First-principles data

cubic MnRb2I6 [Fm-3m, cubic], (111) facet, d_slab = 12.8 Å
functional: HISS
net magnetic moment μ: 0.33 μ_B/atom

rhombohedral Co3MoSi4 [R3, rhombohedral]
functional: DFT-r2SCAN
lattice parameter along the a axis: 6.378 Å
lattice parameter c: 8.019 Å
mass per unit volume: 6.791 g/cm³
⟨dNN⟩: 2.311 Å
average bond length from Si to its 13 closest atoms: 2.617 Å

tetragonal ZnRu5Nb4 [P4/mmm, tetragonal], (110) facet, d_slab = 8.9 Å
functional: DFT-r2SCAN
⟨dNN⟩: 2.580 Å
height difference between the highest and lowest nuclei in the film: 7.122 Å
shortest interatomic distance: 2.458 Å

Y3Co2, (0001) film, about 12 Å thick
functional: MS-B86bl
DOS within ~0.2 eV of EF: 0.752 states/eV per atom

monoclinic Sn3SrBaO8 [Cm, monoclinic]
functional: LAK
mean atomic volume: 15.9 Å^3/atom

Li2TeI6, neutral Te vacancy in a sheet, 63-atom cell
functional: DFT-r2SCAN
EA: 5.95 eV

tetragonal Nb2HfN [P4/nmm, tetragonal], (100) facet, d_slab = 6.5 Å
functional: DFT-r2SCAN
⟨dNN⟩: 2.278 Å
height difference between the highest and lowest nuclei in the film: 5.056 Å
shortest interatomic distance: 1.979 Å

orthorhombic AgBaSi [Immm, orthorhombic]
functional: PET-OMat-S (machine-learned potential)
formation energy per atom: -0.33 eV/atom

tetragonal Cu2BaSb2 [P4/nmm, tetragonal], (100) facet, d_slab = 4.6 Å
functional: HISS
work function: 3.85 eV

tetragonal Cu2SrAsSb [P4/nmm, tetragonal]
functional: DFT-r2SCAN
mean atomic volume: 20.5 Å^3/atom

monoclinic CrCuGeS4 [C2/m, monoclinic], neutral vacant Ge site, 28-atom supercell
functional: DFT-PBEsol
remark: doubtful: it relaxed to a cell whose proportions differ from the given one's by over 8%
net spin magnetisation per cell: 0.000 μ_B
maximum spin magnetic moment on a single atom: 1.843 μ_B

orthorhombic SrS3 [Aea2, orthorhombic], (100) facet, d_slab = 6.7 Å
functional: DFT-HSE06
theoretical direct band gap: 2.249 eV

MgCd3Te3Se [R3m]
functional: HLE17
harmonic mean of the directional hole effective masses: 0.364 mₑ

tetragonal InMg2SrGe [I4mm, tetragonal], Ca incorporated on the Mg sublattice, on 1 of 10 sublattice sites
functional: DFT-r2SCAN
substitutional energy: 0.21 eV

tetragonal InAu3Sb2 [I4/mmm, tetragonal], (100) facet, d_slab = 4.0 Å
functional: DFT-HSE06
remark: doubtful
DOS within ~0.2 eV of EF: 0.384 states/eV per atom

orthorhombic SnSi5C3Ge3 [Pmm2, orthorhombic], As incorporated on the C sublattice (site 1 of 3), on 1 of 12 sublattice sites
functional: DFT-r2SCAN
DOS within ~0.4 eV of EF: 0.090 states/eV per atom

hexagonal MoMgN2 [P63/mmc, hexagonal], Ge incorporated on the Mo sublattice, x_Ge = 25%
functional: vdW-DF3-opt1
theoretical largest energy gap near the Fermi level: 0.718 eV
theoretical E_gap (HOMO-LUMO): 0.718 eV

monoclinic AuNa3K2O4 [C2/m, monoclinic], Rb incorporated on the K sublattice, on 1 of 6 sublattice sites
functional: DFT-PBEsol
theoretical largest energy gap near the Fermi level: 1.723 eV
theoretical E_gap (HOMO-LUMO): 1.723 eV

Al2O3 [Pbcn], Te substituting for Al, 6.25% Te
functional: DSH
theoretical E_gap (HOMO-LUMO): 3.466 eV
net spin magnetisation per cell: 1 μ_B
maximum spin magnetic moment on a single atom: 0.610 μ_B

tetragonal Cu2Sc3 [P4/mmm, tetragonal]
functional: BEEF-vdW
DOS within ~0.2 eV of EF: 1.040 states/eV per atom

tetragonal CoFeLaB2 [I-4m2, tetragonal]
functional: MACE-MPA-0 (machine-learned potential)
GH: 62.03 GPa
isotropic Young's modulus in the Voigt–Reuss–Hill (VRH) scheme: 157.7 GPa
elastic modulus C11: 254.5 GPa
elastic modulus C12: 39.36 GPa
elastic modulus C13: 71.57 GPa
elastic modulus C33: 166.3 GPa

GaBiTe2 [R-3m], (10-10) surface, 5.1 Å film
functional: DFT-r2SCAN
γ_surf: 0.29 J m-2

tetragonal NiTiHfSi2 [I-4m2, tetragonal], Sc incorporated on the Hf sublattice, on 1 of 5 sublattice sites
functional: DFT-r2SCAN
theoretical E_gap (HOMO-LUMO): 0.000 eV

monoclinic SnZrCa2P2N2 [P2/m, monoclinic]
functional: DFT-HSE06
remark: doubtful: it includes the strain energy of another functional's geometry
ΔH_mix relative to Ca2ZrSnN4 (P2/m) and Ca2ZrSnP4 (P2/m): 332.9 meV atom⁻¹

tetragonal Y4SiAs2Se [I-4m2, tetragonal]
functional: DFT-PBEsol
wavenumber of the lowest-lying optical phonon at the Brillouin zone centre (negative if imaginary): 95.16 1/cm

tetragonal Ga4AgAu3Sr2 [P-4m2, tetragonal], neutral vacant Au site (5-fold site), relative to the pure elements, supercell of 30 atoms
functional: DFT-r2SCAN
formation energy E_f: 1.74 eV

tetragonal Ru5Zr4Y [P4/mmm, tetragonal], (110) facet, d_slab = 4.6 Å
functional: MACE-MPA-0 (machine-learned potential)
γ_surf: 1.69 J m-2

tetragonal Al2GaLa5 [I4/mcm, tetragonal], In incorporated on the Al sublattice, on 1 of 8 sublattice sites
functional: DFT-PBEsol
DOS within ~0.4 eV of EF: 1.072 states/eV per atom

Sr2SeBr2 [R-3m], sheet, 2 layers
functional: HSE06+D3
theoretical direct band gap: 4.785 eV

orthorhombic W6V5Ti [Immm, orthorhombic], (001) facet, d_slab = 19.5 Å
functional: DFT-r2SCAN
⟨dNN⟩: 2.632 Å
height difference between the highest and lowest nuclei in the film: 17.42 Å
shortest interatomic distance: 2.587 Å

CrB-type ZrSi, Ga incorporated on the Si sublattice, on 1 of 12 sublattice sites
functional: r2SCAN+SOC
substitutional energy: 0.26 eV

monoclinic ordered Sn0.5Ge0.5Se2 [P21/m, monoclinic], 2D sheet, 2 monolayers
functional: BEEF-vdW
IP: 6.04 eV